Computed values

1. RuAl (CsCl prototype), Σ3 (111)[1-10] symmetric tilt grain boundary, Zn on Ru site, areal solute density 1/0.62 nm⁻²: GGA-PBEsol (remark: not checked against measurements) minimum segregation energy over all sites, relative to a substitutional site in bulk RuAl (negative if bound) -0.22 eV